When Cs₂CuTlF₆ (#225) is calculated with HSE06, the calculated band gap is 1.4 eV.

We ran LDA (VWN) on PtTi (#62) and found that its density of states within about 0.4 eV of the Fermi level is 0.901 states/eV per atom.

We ran MGGAC on a free-standing 2D crystal of USbAsO₆ (+3% biaxial strain in its plane) and found that its calculated band gap is 2.1 eV.

We ran PBEsol on Pt3Ni4 (Immm) (spins alternating (010) planes) and found that its density of states within about 0.4 eV of the Fermi level is 1.791 states/eV per atom, its largest spin moment on one atom is 0.494 μB and its energy relative to the ferromagnetic start is 25.57 meV per Ni atom.

We ran PBEsol on Fe5Ga2Ge (I4/mmm) and found that its density of states within about 0.2 eV of the Fermi level is 0.961 states/eV per atom, its spin polarisation near the Fermi level is -32.70 % and its largest spin moment on one atom is 2.277 μB.

When Ta₅Fe₄Co (#123) is calculated with OFR2, the calculated band gap is 0.0 eV.

We ran HSE06+D3(BJ) on OF₂ (#62) and found that its calculated smallest direct gap is 5.436 eV.

When Nb₂ReS₄Se₂ (#156) is calculated with HSE06+D3(BJ) (remark: doubtful: it includes the strain energy of another functional's geometry), the formation energy is -0.9 eV/atom.

When Zr4CrS4 (I4/m) is calculated with r2SCAN, the formation energy is -1.4 eV/atom.

When AlAs2GaN4 (I-4) (on the lattice of AlIn2GaN4) is calculated with r2SCAN, the reflectance at 589 nm is 31.43 %, the refractive index at 589 nm is 2.599, the extinction coefficient at 589 nm is 1.487, the refractive index at 193 nm is 2.106 and the extinction coefficient at 193 nm is 2.036.

We ran SG4 on SnPt2STe4Se (Cm) (+1.5% shear strain between [001] and [010]) and found that its density of states within about 0.2 eV of the Fermi level is 0.209 states/eV per atom.

When CrCoFe₆ (#139) is calculated with LDA (remark: doubtful), the formation energy is 0.0 eV/atom.